First-principles data

- B2Ba2MnO6 (C2/m), ferromagnetic (110) planes stacked antiferromagnetically: vdW-DF-cx largest spin moment on one atom 4.540 μB
- TaZrInAl (P4mm): r2SCAN+SOC (remark: doubtful) density of states within about 0.2 eV of the Fermi level 0.492 states/eV per atom, mean Fermi velocity 4.143 10⁵ m/s
- Ag6Au2Mn (P-1), uniaxial [100] strain of +2%: PBEsol calculated band gap 0.00 eV
- Be5Cd2S7 (R3m): r2SCAN calculated band gap 2.00 eV